First-principles data

DFT-r2SCAN gives orthorhombic ZnIn2SnO6 (Ibca, no. 73) a modulus of rigidity (G) of 65 GPa and a Young's modulus of 173 GPa. DFT-r2SCAN gives the (100) facet of monoclinic Zr6CN2 (C2/m, no. 12) a work function φ of 3.24 eV. r2SCAN+rVV10 predicts that Zr5GeSb3 (P63/mcm) has a surface energy γ of the lowest-energy face in its most stable termination of 0.87 J/m² and a work function Φ for the most stable facet and termination of 4.27 eV. DFT-r2SCAN gives Ti2NbPd (P4/mmm) a modulus of rigidity (G) of 53 GPa and a Young's modulus of 143 GPa. DFT-r2SCAN gives the (10-11) surface of NiAuBi2 (P-3m1) (no spin) a work function φ of 4.36 eV. DFT-HSE06 predicts that K4BaI6 (Cmcm) has a computed Eg^dir of 4.75 eV and a computed band gap including spin-orbit coupling of 4.32 eV. DFT-r2SCAN predicts that triclinic AlVO4 (P-1, no. 2) has a mass density of 3.33 g/cc, an energy relative to competing phases of -34 meV per atom and an energy of cohesion of 6.13 eV per atom. r2SCAN+U (on a learned potential's structures, which DFT didn't relax again where its forces were small, with any size correction from that potential's own relaxations) gives pseudobrookite CoTi2O5 (ion: Li, by: interstitial, directions: 1) an interstitial Li migration barrier along the lowest-energy path of 0.488 eV. r2SCAN+rVV10 predicts that tetragonal Pb2OF2 (P4_2/nmc, no. 137) has a bulk modulus B of 38 GPa. DFT-r2SCAN gives the (110) facet of cubic Ta2WRu (Fm-3m, no. 225) a surface energy per unit area of 3.13 J/m². DFT-r2SCAN predicts that orthorhombic LaNiIr (Imma, no. 74) has a bulk modulus B of 148 GPa. RPBE gives tetragonal Ta8Ru (I4/mmm, no. 139) a DFT (RPBE) adsorption energy for H* of -0.87 eV.